Formula & System & Theory & Remark & Result \\
\hline
gaseous FeCpCl(CO) & name: carbonylchloro(cyclopentadienyl)iron & binary-encounter-Bethe (BEB) theory on Hartree-Fock orbitals with an ωB97M-V threshold & not checked against measurements; Hartree-Fock's electronic state may differ from DFT's; a ground state's spin is unsure & electron collisional ionisation rate coefficient in a Maxwellian plasma with kT_e = 2 eV 5.8e-16 m³/s; electron collisional ionisation rate coefficient in a Maxwellian plasma with kT_e = 3 eV 4.1e-15 m³/s; electron collisional ionisation rate coefficient in a Maxwellian plasma with kT_e = 5 eV 2.4e-14 m³/s; electron collisional ionisation rate coefficient in a Maxwellian plasma with kT_e = 10 eV 1.2e-13 m³/s \\
SiO2 on Si(110) & O vacancy (charge 0; 5.5 Å into the amorphous SiO2 from the interface; nearest its centre are Si at 1.3 Å, Si at 1.4 Å and O at 2.4 Å) in a stack & PBEsol on HSE06 geometries & atoms' shifts narrowly missed their lab check; one small model of the interface & Si 2p ΔBE due to the defect (initial state, single atom, r = 1.3 Å from the defect centre) 0.04 eV; Si 2p ΔBE due to the defect (initial state, single atom, r = 1.4 Å from the defect centre) 0.02 eV; change in O 1s binding energy on introducing the defect (initial-state model, 2-atom average at 2.4 Å from the defect centre) 0.08 eV; initial-state ΔBE(O 1s) due to the defect (single atom, lower ΔBE of 2 site types 2.5 Å from defect center) 0.03 eV; defect-induced initial-state O 1s binding-energy shift for one atom 2.5 Å from the defect center (higher-valued of 2 site types at that distance) 0.14 eV; change in O 1s binding energy on introducing the defect (initial-state model, 2-atom average at 2.6 Å from the defect centre) 0.02 eV \\